Crystal, Space group, System, Theory, Remark, Result
cubic gallium arsenide, -, "B_Ga–V_As complex, charge +3, atom: As with 1 B at 2.05 Å and 3 Ga at 2.52 to 2.53 Å, 2.1 Å from the defect", r2SCAN ΔSCF, such values missed their lab check; one k-point can split like atoms by about 0.3 eV, As 3d binding energy shift with respect to the pristine bulk 0.93 eV; As 3d initial-state CLS vs. defect-free bulk 0.93 eV; final-state relaxation contribution to the As 3d BE shift from the perfect-lattice value 0.00 eV
overlayer of Al2O3 on (001)-oriented GaAs terminated by gallium atoms, -, As atom (bonded to 3 Ga at 2.37 to 2.46 Å and 1 Mg at 2.50 Å; bonded to the added Mg; 2.2 Å into the GaAs from the interface) at a Ga dangling bond (backed by two As and one O) with Mg in place of the Ga (charge 0; at the interface) in a stack, r2SCAN ΔSCF on HSE06 geometries, atoms' shifts narrowly missed their lab check; one small model of the interface; includes a wider rearrangement of the stack; atoms move off their sites; the defect has rebonded away from its first site, As 3d binding energy minus its average over interior sites of the GaAs without the defect -0.68 eV
HfO2/GaAs(110), -, As atom (bonded to 3 Ga at 2.42 to 2.46 Å; 0.0 Å from the defect's centre; 0.7 Å into the GaAs from the interface) at an As dangling bond (backed by three Ga) (charge -1; 0.7 Å into the GaAs from the interface) in a stack, r2SCAN ΔSCF on HSE06 geometries, atoms' shifts narrowly missed their lab check; one small model of the interface, As 3d binding energy shift with respect to the same atom without the defect -1.26 eV
cubic boron arsenide, F-43m, "As_B–Be_B complex, charge -1, atom: As with 3 B at 2.05 to 2.06 Å and 1 Be at 2.13 Å, 2.1 Å from the defect", PBEsol ΔSCF on r2SCAN geometries, such values missed their lab check; one k-point can split like atoms by about 0.3 eV, As 3d binding energy shift with respect to the pristine bulk -0.88 eV